Calculated properties

Calculations on Te substituting for S (site 2 of 2) in Cd2SSe in Pmm2 (1 in 6) with r²SCAN yield an a-axis lattice constant of 4.291 Å, a cell length b of 12.88 Å, a lattice constant c of 6.056 Å, an average of the 4 shortest interatomic distances from the doping site of 2.789 Å and an atomic volume change ΔΩ/Ω<sub>0</sub> of 2.859 %. Calculations on gallium incorporated on the zirconium sublattice in Ruddlesden-Popper Ba<sub>2</sub>ZrO<sub>4</sub> in I4/mmm (1 in every 5 substituted) with r²SCAN yield a M<sub>tot</sub> per cell of 1 μB and a largest on-site spin moment of 0.121 μB. With r²SCAN, we obtain for tin incorporated on the platinum sublattice in L12 Pt<sub>3</sub>In in Pm-3m (1 in every 24 substituted) an a-axis lattice constant of 4.030 Å, an average of the 12 shortest interatomic distances from the doping site of 2.866 Å and an atomic volume change ΔΩ/Ω<sub>0</sub> of 1.157 %. Calculations on tin incorporated on the antimony sublattice in Zr<sub>4</sub>Bi<sub>2</sub>Sb in I-42d (1 in every 4 substituted) with PBEsol yield a substitution energy of 0.36 eV. Calculations on a (10-10) slab of Ba<sub>2</sub>Au<sub>6</sub>Ge<sub>3</sub> in P-62m (slab thickness = 13.6 Å) with PBEsol yield a vacuum work function of 3.25 eV. With r2SCAN-L, we obtain for a neutral vacancy on the magnesium sublattice (site 4 of 5) in Mg<sub>14</sub>AgIn in P4/mmm (32-atom supercell) a mean density of states in a window of roughly ±0.4 eV centred on E<sub>F</sub> of 0.448 states/eV per atom. Calculations on a (001) slab of Mn<sub>5</sub>Ga<sub>6</sub> in Immm (slab thickness = 11.8 Å) with r²SCAN yield a mean distance to the closest neighbouring atom of 2.600 Å, a separation of the film's two opposite outermost atomic planes of 10.95 Å and a minimum nearest-neighbour distance of 2.554 Å. Calculations on F substituting for O (site 3 of 3) in Rb2LiAsO4 in Cmc21 (1 in 24) with r2SCAN+rVV10 (remark: doubtful) yield a theoretical largest E<sub>g</sub> near the Fermi energy of 2.015 eV. With PBEsol, we obtain for a (11-20) slab of Sc<sub>2</sub>InS in R-3m (slab thickness = 7.1 Å) a mean density of states in a window of roughly ±0.2 eV centred on E<sub>F</sub> of 0.730 states/eV per atom. With rVV10, we obtain for an atomically thin sheet of MnS<sub>2</sub> in R-3m (number of layers: 2) a cleaving energy of 0.33 J/m2. With mBEEF, we obtain for the (010) surface of CaTi2N3 in Immm (4.1 Å film) a vacuum work function of 2.33 eV. Calculations on Y<sub>3</sub>Ni<sub>2</sub>Au<sub>2</sub> in P-1 with PBEsol yield a theoretical energy band gap of 0.00 eV.